{"compound": "H4 Mg1 O4 Zn1", "space_group": "P3̄m1", "method": "rev-vdW-DF2", "cell volume per atom [Å³ per atom]": 8.2}
{"compound": "RbMg2Sb2", "space_group": "I4/mmm", "method": "DFT (r2SCAN)", "ρ_calc [g/cm³]": 4.01, "energy relative to competing phases [meV/atom]": 63, "cohesive energy per atom [eV per atom]": 2.42, "N(EF) [per eV per atom]": 0.47}
{"compound": "Ag1 Lu1 S2", "space_group": "P3m1", "method": "hybrid DFT (HSE06)", "calculated direct gap Eg^dir [eV]": 3.20}
{"compound": "Pd2 Rb1 Se3", "space_group": "R3̄m", "method": "hybrid DFT (HSE06)", "calculated direct gap Eg^dir [eV]": 1.31}
{"compound": "P2 Si1 W3", "space_group": "Amm2", "method": "DFT (r2SCAN)", "calculated bandgap [eV]": 0.00}
{"compound": "KCdGeAs2", "space_group": "P-1", "method": "r2SCAN+rVV10", "ρ_calc [g/cm³]": 4.79, "energy relative to competing phases [meV/atom]": -23, "cohesive energy per atom [eV per atom]": 2.88}
{"compound": "Ca2 Ga1 Hg1", "space_group": "Fm3̄m", "method": "DFT-PBEsol", "ωln [meV]": 7.8, "London penetration depth λL in the clean limit [nm]": 40, "clean-limit coherence length [nm]": 1905, "λ⟨ω²⟩ [meV²]": 63}
{"compound": "Ag1 Cr1 S4 Ti1", "space_group": "P2/m", "method": "r2SCAN+rVV10", "magnetic moment [μ_B/atom]": 0.00}
{"compound": "B2 Ir2 La1", "space_group": "Fddd", "method": "r2SCAN+rVV10", "net transport spin polarization along the majority-spin direction [%]": 0.0, "rms Fermi velocity [10⁵ m/s]": 4.37, "lowest intraband plasma frequency over all polarization directions [eV]": 2.96, "resistivity–mean free path product [10⁻¹⁶ Ω m²]": 17.2, "product of bulk resistivity and mean free path along the most favourable axis [10⁻¹⁶ Ω m²]": 12.5, "resistivity–mean free path product along the least favorable axis [10⁻¹⁶ Ω m²]": 23.4}
{"compound": "VReO6", "space_group": "Pm", "method": "DFT (r2SCAN)", "formation energy from the elements [eV per atom]": -1.92}
{"compound": "In2 Mo1 S2", "space_group": "P3̄m1", "method": "r2SCAN+rVV10", "net transport spin polarization along the majority-spin direction [%]": 0.0, "rms Fermi velocity [10⁵ m/s]": 10.77, "resistivity–mean free path product [10⁻¹⁶ Ω m²]": 23.0, "product of bulk resistivity and mean free path along the most favourable axis [10⁻¹⁶ Ω m²]": 15.4, "highest Drude plasma frequency along any direction [eV]": 6.28}
{"compound": "Ge1 Se4 Sn1 Sr1", "space_group": "Cc", "method": "r2SCAN+rVV10", "ρ_calc [g/cm³]": 5.11, "energy relative to competing phases [meV/atom]": 14, "cohesive energy per atom [eV per atom]": 3.85}
{"compound": "LiBeN", "space_group": "P4/nmm", "method": "r2SCAN, of the electrons alone, at long wavelengths", "refr. index": 2.032, "linear birefringence": 0.116}
{"compound": "Ge1 O1 Sc2", "space_group": "R3̄m", "method": "DFT (r2SCAN)", "magnetic moment [μ_B/atom]": 0.00}
{"compound": "Li1 O3 W1", "space_group": "R3c", "method": "DFT (r2SCAN)", "ρ_calc [g/cm³]": 7.64, "energy relative to competing phases [meV/atom]": 46, "cohesive energy per atom [eV per atom]": 5.89, "N(EF) [per eV per atom]": 0.27}
{"compound": "K4 Po3", "space_group": "R3̄m", "method": "DFT (r2SCAN)", "high-frequency relative permittivity": 4.75}
{"compound": "Hf1 S3 Sn1", "space_group": "Pnma", "method": "r2SCAN+rVV10, averaged at 300 K", "average effective mass of holes [mₑ]": 0.75}
{"compound": "Ca1 Cu1 Sb1", "space_group": "P6₃/mmc", "method": "hybrid DFT (HSE06)", "calculated bandgap [eV]": 0.31}
{"compound": "Li1 Mo1 Zn6", "space_group": "Fm3̄m", "method": "DFT (r2SCAN)", "formation energy from the elements [eV per atom]": -0.17}
{"compound": "Na2AlO2", "space_group": "R-3m", "method": "r2SCAN+rVV10", "minimum plasma frequency over polarization directions [eV]": 0.18, "flat-surface solar absorptance [%]": 38, "plasmonic quality factor −ε1/ε2 at 633 nm": 3.44, "R at 633 nm [%]": 66, "daylight transmittance at a film thickness of 10 nm [%]": 98, "reflectance difference between polarizations at 633 nm [points]": 80}
{"compound": "HI", "space_group": "P-421c", "method": "r2SCAN+rVV10", "ρ_calc [g/cm³]": 3.79, "cohesive energy per atom [eV per atom]": 1.88, "measured": "HI (phase not stated): density 3.58 g/cm³ (corrected to 0 K)"}
{"compound": "Ir1 La1 S6", "space_group": "R3̄", "method": "hybrid DFT (HSE06)", "calculated bandgap [eV]": 1.91}
{"compound": "Bi1 F5 N1 Ta1", "space_group": "P2₁/m", "method": "HSE06, on the structure from r2SCAN, of the electrons alone, at long wavelengths", "HSE06 birefringence": 0.527, "HSE06 refractive index": 1.955}
{"compound": "Co1 Si3 Th1", "space_group": "I4mm", "method": "DFT (r2SCAN)", "cell volume per atom [Å³ per atom]": 16.3}